First-principles data

When MgSr<sub>2</sub>TeO<sub>6</sub> (space group C2/m, No. 12) is calculated with r2SCAN, the magnetic moment per atom is 0.00 μB per atom.

When Sr<sub>3</sub>GeBr<sub>2</sub> (space group Immm, No. 71) is calculated with HSE06, the calculated lowest direct bandgap is 0.46 eV.

When MgSrO<sub>2</sub> (space group Pnma, No. 62) is calculated with r2SCAN, the magnetic moment per atom is 0.00 μB per atom.

We ran r2SCAN on orthorhombic Ba<sub>2</sub>P<sub>2</sub>O<sub>7</sub> and found that its modulus of rigidity (G) is 28 GPa and its Young's modulus E is 73 GPa.